Formula & Symmetry & Case & Theory & Remark & Result \\
\hline
CH3C(O)CHC(O)CH3(a) + O(a) → CH3C(O)CC(CH3)O(a) + OH(a) on the Ir(211) slab & - & acac: acetylacetonate & harmonic transition-state theory on optB88-vdW//rev-vdW-DF2 & the same calculation in rev-vdW-DF2 missed its lab check on barriers; a much lower path may exist & log10(kf/s⁻¹) at 200 °C, per site at unit coverages -6.3; log10(kf/s⁻¹) at 300 °C, per site at unit coverages -3.0; log10(kf/s⁻¹) at 400 °C, per site at unit coverages -0.6; log10 of the site-normalized backward rate constant in s⁻¹ at unit coverages, 300 °C -4.0 \\
BH3/β-Si3N4(0001) with 6.0 NH2 and 6.0 NH per nm² & - & coverage 0.67 per nm², intact & HSE06-D3//r2SCAN+rVV10 & not checked against measurements & ΔE_ads relative to ½ B2H6(g) -0.74 eV \\
anatase TiO2 with 1 Si for Ti in 8 formula units & - & (101) film at -2% biaxial strain, space group Cm, the ideal anatase cell's axes, single domain at 0 K and fixed strain & r2SCAN+rVV10 with PBEsol's Born charges and ε∞ & this method missed its lab check & minimum eigenvalue of the total (electronic + ionic) dielectric tensor 21.7; intermediate principal component of the diagonalized static dielectric tensor 32.0; maximum static dielectric eigenvalue ε_max 45.1 \\
MoN (molybdenum nitride) & Pnma & Ni substituting for N & optB86b-vdW on r2SCAN geometries & not checked against measurements; the perfect host can distort, which makes this less sure & solution energy of Ni relative to bulk Ni and N2 3.88 eV \\